* bare Ru(0001) versus amorphous SiO2 with 4.1 OH per nm², initial uptake of tetrakis(dimethylamido)titanium after the inhibitor acetylacetone (enol) (100 Pa; a full layer wherever it stays), precursor at 10 Pa: transition-state theory on r2SCAN+rVV10 (no better than guessing on published processes) (remark: this method missed its lab check on sticking probabilities; first steps on ideal surfaces, not a film's selectivity; one patch of a glass that a learned potential made; the slab has a lower form; this approach missed its lab check on selectivity; uptake on SiO2 may be too high) lg of the substrate-to-substrate uptake rate ratio, Ru(0001) divided by SiO<sub>2</sub>, T = 150 °C -5.6, lg of the substrate-to-substrate uptake rate ratio, Ru(0001) divided by SiO<sub>2</sub>, T = 250 °C -6.6, lg of the substrate-to-substrate uptake rate ratio, Ru(0001) divided by SiO<sub>2</sub>, T = 350 °C -6.6